LAK on r2SCAN geometries run on low-density a-InGaZnO₄ (ρ = 4.75 g/cm³), Ga atom (bonded to 4 O; 3.21 Å from the defect) at an O vacancy holding one H (charge -1; as H on metal; the missing O was bonded to 2 In and 1 Ga; nearest metals Ga at 1.7 Å, In at 2.6 Å, Ga at 3.2 Å, Zn at 3.3 Å and In at 3.5 Å) (remark: such values missed their lab check; a learned potential made the glass; it may ionize in a larger cell; metals trap two of the electrons, and in HSE06 such forms are almost never as stable as charge +1; the sign means little, as η is near 1) finished: NQCC C_Q for Ga-71 = 9.0 MHz